DFT results

DFT (LDA) run on orthorhombic YP₂O₆F (#24) finished: calculated energy band gap = 5.3 eV
DFT-r2SCAN run on cubic Sr₄Bi₃Te (#221) finished: ΔE_f = -1.0 eV/atom
r2SCAN, for the best-conducting or the mean polarisation run on CaThNi8B2 (P6/mmm) finished: lowest plasmon resonance energy (max-conductivity or avg. polarization) = 9.29 eV
r2SCAN+rVV10 run on monoclinic BaSr₂As₁₄ (#14) finished: cell volume per atom = 27 Å^3/atom